{"formula": "α-Al₂O₃", "sg": "R3̄c, no. 167", "case": "Cu at an interstitial site (Cuᵢ), charge 0, spin 1/2, about C1 symmetry, nucleus: O with 4 Al at 1.80 to 2.21 Å and 1 Cu at 2.22 Å, 2.21 Å from the atom with the most spin", "xc": "PBEsol on HSE06 geometries", "remark": "this charge is never the stable one", "isotropic ¹⁷O hyperfine coupling a [MHz]": -157, "axial ¹⁷O hyperfine coupling b (A∥ = a + 2b) [MHz]": -12.7, "quadrupole coupling eQVzz/h of ¹⁷O [MHz]": 1.54, "net spin on the atom (in its Voronoi cell) [electrons]": 0.094}